Computed values

1. subsurface interstitial F under the Si-terminated tetragonal MoSi2(112) surface, the most weakly bound atom of an adsorbed layer of 9.7 F atoms/nm² (8 per cell), with the others left on the surface, most stable site 2.15 to 4.3 Å deep: RPBE on rescaled rev-vdW-DF2 geometries (remark: the same calculation in rev-vdW-DF2 missed its lab check on pure metals; a whole plane shifted sideways, so it may depend on the slab's size) ΔE vs. F(ads) 6.21 eV
2. alpha-Al2O3 (R-3c), C on Al's site next to Zr on Al's site, charge +2: r2SCAN mean QTAIM charge q(O) of 3 atoms 1.8 Å from the centre of the defect -1.52 e, mean QTAIM charge q(O) of 3 atoms 2.1 Å from the centre of the defect -1.37 e, mean QTAIM charge q(Al) of 2 atoms 3.2 Å from the centre of the defect 2.51 e, mean QTAIM charge q(O) of 3 atoms 3.3 Å from the centre of the defect -1.58 e, mean QTAIM charge q(Al) of 3 atoms 3.8 Å from the centre of the defect 2.51 e, mean QTAIM charge q(O) of 3 atoms 4.2 Å from the centre of the defect -1.67 e
3. (111) face of silicon with every top atom singly terminated by hydrogen and a subsequent HF loading of 5.2 nm⁻², recoil ejection of H from the surface, single trajectory, H bonded to 1 surface Si atom and 1.44 Å lower than the highest atom, given 4.168 eV of kinetic energy along the outward normal, 1.15 nm² supercell, T = 0 K: r²SCAN molecular dynamics displacement of H along the outward surface normal after 1.95 fs 0.54 angstrom, displacement of H along the outward surface normal after 4.16 fs 1.06 angstrom, displacement of H along the outward surface normal after 6.98 fs 1.55 angstrom, displacement of H along the outward surface normal after 11.44 fs 2.03 angstrom, displacement of H along the outward surface normal after 20.12 fs 2.50 angstrom, displacement of H along the outward surface normal after 43.15 fs 3.02 angstrom
4. diffusion of the interstitial N along the coincidence interface of Al3Sc(111) with two sheets of graphene, 3:16 coincidence cell, 30° rotation, graphene strained 1.8% and 1.8%: r²SCAN+rVV10 (remark: the same calculation in r2SCAN missed its lab check; an idealized interface) barrier height for diffusive migration along [101̄] 0.94 eV, barrier height for diffusive migration along [1̄21̄] 0.94 eV, excess migration barrier over bulk for the easiest direction -0.15 eV, migration barrier in the easiest direction minus the bulk's, plus the segregation energy -0.77 eV
5. reaction C2H4* → 2 CH2* on Al/Cu-terminated η2-CuAl(001) (axes b < c < a): r²SCAN+rVV10//rev-vdW-DF2 (remark: not checked against measurements) reaction energy for separately adsorbed reactants and products 0.51 eV
6. intermediate in the aqueous cleavage of the Si-Si bond of SiH2F-SiH3 (a cluster model of silicon) by acid hydrolysis with H3O⁺, 3 further explicit waters, etchant at 1 mol/L, associative path; at this point: adduct: B3LYP-D4/C-PCM silicon–silicon separation along the bond to the leaving group 2.348 angstrom, internuclear separation R(Si–O) of the new bond 2.425 angstrom, angle between the newly bound group and the leaving group at the reaction center 82 degrees
7. bulk InSb (F-43m) in which 6.25% of the antimony sites are occupied by carbon (impurity density 9.0×10²⁰ cm⁻³), periodic dopant array, charge state q = 0, cell fixed to the undoped r2SCAN+rVV10 lattice, no SOC: LAK on r²SCAN geometries (remark: not checked against measurements; the doped cell's gap is inverted) E_VBM − EF 0.263 eV, E_CBM − EF 0.244 eV
8. rock salt GaN with Be on 8.33% of the cation sites and Ti on 8.33% of the cation sites, stress-free, one quasi-random Ga40Be4Ti4N48 cell: r²SCAN+rVV10 ECN of Ga 5.9, average bond distance of Ga to its bonded neighbors 2.098 angstrom, ECN of Ti 5.3, average bond distance of Ti to its bonded neighbors 2.054 angstrom, ECN of Be 3.0, average bond distance of Be to its bonded neighbors 1.724 angstrom
9. amorphous SiO2 with 2.1 OSiMe3 and 2.1 OH per nm², recoil ejection of Si(CH3)3 from the surface, kick along the outward normal to the group Si(CH3)3 as a whole, which has 1 Si-O bond to the surface and whose Si lies 2.09 Å below the highest atom, 1.45 nm² cell at 0 K, one trajectory after a recoil of 11.59 eV: r²SCAN molecular dynamics (remark: a learned potential made the glass) Si(CH₃)₃ height at 104.8 fs relative to its initial position 3.51 angstrom, Si(CH₃)₃ height at 133.3 fs relative to its initial position 4.02 angstrom
10. AlN(10-10), with one NH2 on each top Al and one H on each top N, Cl atom (bonded to Al; accepting 2 H bonds from N) of intact adsorbed AlMe2Cl, coverage 1.08 per nm²: r²SCAN ΔSCF on r²SCAN+rVV10 geometries (remark: its lab check passed, but had no case like this) BE(Cl 2p3/2) relative to E_vac of the surface prior to adsorption (single-line experimental calibration) 202.98 eV
11. N_O point defect close to the interface of amorphous SiO₂ on amorphous InGaZnO₄, site in the amorphous SiO₂ film, 1.3 Å off interface 1, bonds to 2 silicon and 1 zinc: TASK (remark: one site in one model; the same calculation in HSE06 missed its lab check) Et − Ev (0/-1), a-InGaZnO₄ 1.03 eV
12. gaseous TiF3(NH3), name: amminetrifluorotitanium: binary-encounter-Bethe (BEB) theory on G0W0 levels//ωB97X-D3(BJ) (remark: not checked against measurements) total electron-impact ionization cross section at 50 eV 8.56 Å², total electron-impact ionization cross section at 70 eV 9.83 Å², total electron-impact ionization cross section at 100 eV 10.3 Å², total electron-impact ionization cross section at 200 eV 9.22 Å², total electron-impact ionization cross section at 500 eV 5.97 Å², total electron-impact ionization cross section at 1000 eV 3.77 Å²
13. Ru(101̄0) with 1.1 F/nm² on the terrace, etch step *RuO + *F → RuOF(g) (the Ru is an adatom, and takes F from the terrace), simulation cell with a 0.92 nm² cross-section parallel to the surface: rev-vdW-DF2//r²SCAN+rVV10 (remark: not checked against measurements; its electronic state is in doubt; r2SCAN+rVV10's magnetism here may be an artefact; the open-shell product is less sure) max_(i<j) (Ej − Ei) along the reaction path, including desorption 6.00 eV
14. reconstructed, initially unterminated m-HfO₂(001) with 2 Br substituting for each O (0.9 per nm²), recoil ejection of Hf from the surface, surface-normal outward recoil, Hf with 5 Hf-O / 1 Hf-Br bonds to the surface, 1.92 Å below the topmost atom, lateral cell 1.06 nm², 0 K: r2SCAN (remark: on a coarse k-mesh that may miss the band edges) calculated pre-kick E_gap of the slab 3.99 eV
15. gas-phase formation of SnH(CH₃)₃ and GeH₃CH₃ from Sn(CH₃)₄ and GeH₄ via ligand exchange: PBE0-D3(BJ)//ωB97X-D3(BJ) (remark: not checked against measurements) enthalpy of the singlet transition state relative to the separated reactants at 298 K 267.5 kJ mol⁻¹
16. amorphous Ga-Zn-O with Ga:Zn = 1:2, O atom (bonded to 4 Zn; 3.48 Å from the defect) at an O vacancy (charge +2; the missing O was bonded to 1 Ga and 3 Zn; nearest metals Ga at 2.1 Å, Zn at 2.3 Å, Zn at 2.4 Å, Zn at 2.5 Å and Zn at 3.2 Å): r2SCAN (remark: not checked against measurements; a learned potential made the glass; without the cell's charged background, about 0.2 eV higher per unit of positive charge; with the core hole its sign may differ) O 1s XPS binding energy shift (initial-state approximation) referenced to the mean of all O sites in the defect-free film 0.19 eV, initial-state O 1s core-level binding energy shift relative to the same atom in the defect-free structure 0.28 eV